Computed values

Within r2SCAN+rVV10, the etch step (*O)3Si(OH) + HCl(g) + H2O(g) → (*O)3SiCl + H2O(g) + H2O(g) (HCl replacing OH, with H2O as the proton's relay) on α-cristobalite SiO2(101) with 4.9 single silanols per nm² (1.63 nm² cell) (remark: the saddle covers only a later part of the step) is found to have a lower bound on the transition state's imaginary frequency of 106 cm-1.

The etch step (*Si)2(*SiH)Si(OH) + H2O(g) + H2O(g) → (*Si)(*SiH)Si(OH)2 + *SiH + H2O(g) (H2O breaking the Si-Si back bond, with a second H2O as the proton's relay) on H-terminated Si(100)-(2×1), one H per dimer atom (cell area 1.18 nm²) was studied in r2SCAN+rVV10, where its lower bound on the transition state's imaginary frequency equals 602 cm-1.

Within r2SCAN+rVV10, the etch step (*N)2(*NH)SiH + HF(g) + H2O(g) → (*N)2(*NH)SiF + H2(g) + H2O(g) (HF replacing H, with H2O as the proton's relay) on β-Si3N4(0001) with 6.0 Si-H and 6.0 NH per nm² (cell area 1.50 nm²) is found to have a lower bound on the transition state's imaginary frequency of 566 cm-1.